First-principles data

Formula; System; Method; Remark; ²⁷Al Fermi contact coupling A_iso [MHz]; ²⁷Al dipolar hyperfine coupling b (A∥ = a_iso + 2b) [MHz]
w-aluminum nitride; Hg on the Al site, charge +1, spin 1, about Cs symmetry, nucleus: Al with 4 N at 1.87 to 1.89 Å, 1.89 Å from the atom with the most spin, mean of 2 alike; r2SCAN on HSE06 geometries; the isotropic part lacks core polarization; -11.4; 0.33
sapphire (aluminum oxide); Hf–F complex (Hf(Al)–F(O)), charge -1, spin 1/2, about C1 symmetry, nucleus: Al with 5 O at 1.89 to 2.05 Å, 3.05 Å from the atom with the most spin; r2SCAN on HSE06 geometries; the isotropic part lacks core polarization; -114; -3.56